First-principles data

[r2SCAN+rVV10//rev-vdW-DF2] *CH3C(O)CHC(CH2)O → *CH2C(O)CHC(CH2)O + *H over Rh(100) (remark: not checked against measurements): energy change of the surface reaction, each species adsorbed on its own = -0.57 eV